Computed values

Crystal	Space group	Case	Method	Remark	Result
rhombohedral Zr6CSb	R-3, rhombohedral	-	PBEsol	-	D(E) averaged from about 0.2 eV below to about 0.2 eV above EF 0.776 states/eV per atom; Voigt–Reuss–Hill shear modulus 51.10 GPa; E_VRH 132.9 GPa; C11 178.7 GPa; C12 65.85 GPa; C13 79.12 GPa
rhombohedral SrAg4P2	R-3m, rhombohedral	-	r2SCAN	-	D(E) averaged from about 0.2 eV below to about 0.2 eV above EF 0.070 states/eV per atom
Nb3Rh	Pm-3n	+1% uniaxial strain along [110]	optB88-vdW	-	D(E) averaged from about 0.2 eV below to about 0.2 eV above EF 0.824 states/eV per atom; E_strain 0.894 meV per atom; longitudinal stress in uniaxial tension (+) or compression (−) 1.871 GPa
monoclinic Ga5N2PSbAs	Cm, monoclinic	-	optB86b-vdW	-	D(E) averaged from about 0.2 eV below to about 0.2 eV above EF 0.109 states/eV per atom
tetragonal Ti3NbIn2	P4/mmm, tetragonal	at 10 gigapascals	AM05	-	D(E) averaged from about 0.2 eV below to about 0.2 eV above EF 0.691 states/eV per atom
orthorhombic HfW2NbSi4	Pmm2, orthorhombic	-	MS1	-	D(E) averaged from about 0.2 eV below to about 0.2 eV above EF 0.489 states/eV per atom
tetragonal Nb7Cu	P4/mmm, tetragonal	-	r²SCAN+SOC	doubtful: the average over energy may be far from the value at the Fermi level itself, and can even change the other way	D(E) averaged from about 0.2 eV below to about 0.2 eV above EF 0.968 states/eV per atom
AgInTe2	R3m	-	PBEsol	-	D(E) averaged from about 0.2 eV below to about 0.2 eV above EF 0.184 states/eV per atom; mean Fermi velocity ⟨vF⟩ 3.602 10⁵ m/s; Voigt–Reuss–Hill shear modulus 10.55 GPa; E_VRH 29.23 GPa; E − E(I-42d) 51.56 meV per atom; νH 0.386
orthorhombic Si2Ge3C	Imm2, orthorhombic	+0.75% shear, axes [010] and [100]	r2SCAN	-	D(E) averaged from about 0.2 eV below to about 0.2 eV above EF 0.025 states/eV per atom; E_strain 0.181 meV per atom; shearing stress (τ) 0.433 GPa
BaMgPd2Zn2	P-3m1	+0.5% biaxial strain in the (11-20) plane	r2SCAN	-	D(E) averaged from about 0.2 eV below to about 0.2 eV above EF 0.407 states/eV per atom; E_strain 0.162 meV per atom; mean in-plane stress σ∥ (positive = tensile) 0.327 GPa
orthorhombic VW	Amm2, orthorhombic	-	r2SCAN	doubtful	D(E) averaged from about 0.2 eV below to about 0.2 eV above EF 0.931 states/eV per atom
orthorhombic MnGa	Cmcm, orthorhombic	+2.4% shear, axes [100] and [010]	TM	-	D(E) averaged from about 0.2 eV below to about 0.2 eV above EF 0.673 states/eV per atom; mean Fermi velocity ⟨vF⟩ 4.088 10⁵ m/s; spin polarization near the Fermi level -34.44 %; maximum local spin moment 3.155 μ_B
tetragonal LaScPt2Zn	I-4m2, tetragonal	biaxially strained by -3% in the (001) plane	r²SCAN+SOC	-	D(E) averaged from about 0.2 eV below to about 0.2 eV above EF 0.579 states/eV per atom; E_strain 16.23 meV per atom; mean in-plane stress σ∥ (positive = tensile) -4.504 GPa
tetragonal Ir5CuAl4	P4/mmm, tetragonal	fixed Ni5CuAl4 cell	HSE06	-	D(E) averaged from about 0.2 eV below to about 0.2 eV above EF 0.151 states/eV per atom
ScTiP2	R-3m	at 20 GPa	BEEF-vdW	-	D(E) averaged from about 0.2 eV below to about 0.2 eV above EF 0.453 states/eV per atom; mean Fermi velocity ⟨vF⟩ 4.818 10⁵ m/s
rhombohedral Hf2CS	R-3m, rhombohedral	-	r2SCAN	-	D(E) averaged from about 0.2 eV below to about 0.2 eV above EF 0.294 states/eV per atom; mean Fermi velocity ⟨vF⟩ 4.384 10⁵ m/s; Drude plasma energy ħω_p averaged over directions 3.353 eV; basal-plane Drude plasma energy ħω_p 3.972 eV; basal-plane ρλ 18.01 10⁻¹⁶ Ω m²